Calculated properties

We ran r²SCAN+rVV10 on tetragonal SrTiO3(001) with a SrO top layer, initially bare, after 5.0 HCl per nm² are adsorbed (cell area 1.21 nm²) (remark: a rebuilt layer, which a real surface needn't reach; from a provisional projection) and found that its ⟨ICOHP⟩ of H–O bonds, added H bound to 1 O is -9.47 eV and its mean ICOBI per H–O bond, added H with 1 O neighbors is 0.76.
When hydroxylated α-Al2O3(1-102), with 4.1 terminal OH and 4.1 bridging OH per nm², after adsorbing 4.9 HCl per nm² (1.22 nm² cell) is calculated with r²SCAN+rVV10 (remark: from a provisional projection; the starting surface has a lower form), the ⟨ICOHP⟩ of H–O bonds, added H bound to 1 O is -8.75 eV and the mean ICOBI per H–O bond, added H with 1 O neighbors is 0.72.
We ran r²SCAN+rVV10 on a rearranged form of bare monoclinic ZrO2(001), after adsorbing 0.9 HF per nm² (1.07 nm² cell) (remark: from a provisional projection) and found that its ⟨ICOHP⟩ of H–O bonds, added H bound to 1 O is -9.32 eV and its mean ICOBI per H–O bond, added H with 1 O neighbors is 0.79.
When initially bare hexagonal La2O3(0001), after adsorbing 3.3 HF per nm² (1.20 nm² cell) is calculated with r²SCAN+rVV10 (remark: a rebuilt layer, which a real surface needn't reach; from a provisional projection), the ⟨ICOHP⟩ of H–O bonds, added H bound to 1 O is -9.41 eV and the mean ICOBI per H–O bond, added H with 1 O neighbors is 0.84.
We ran r²SCAN+rVV10 on initially bare rutile GeO2(110), after adsorbing 5.6 HCl per nm² (1.07 nm² cell) (remark: from a provisional projection; sensitive to the slab's thickness) and found that its ⟨ICOHP⟩ of H–O bonds, added H bound to 1 O is -8.68 eV and its mean ICOBI per H–O bond, added H with 1 O neighbors is 0.70.
When fluorinated anatase TiO2(101), with 5.2 terminal F and 5.2 bridging F per nm², after adsorbing 6.9 HF per nm² (1.16 nm² cell) is calculated with r²SCAN+rVV10 (remark: a rebuilt layer, which a real surface needn't reach; from a provisional projection), the ⟨ICOHP⟩ of H–O bonds, added H bound to 1 O is -9.27 eV and the mean ICOBI per H–O bond, added H with 1 O neighbors is 0.71.